When PF3 [Ama2] (-0.75% biaxial strain in the (100) plane) is calculated with HSE06+D3, the longest distance from P to its first shell of neighbours is 1.578 Å and the strain normal to the (100) plane is 0.273 %.